DFT results

[PET-OMat-S+D3(BJ) (machine-learned potential)] barium uranium lithium sulfide Ba2ULi2S5 (C2/m, no. 12): energy of formation = -1.83 eV/atom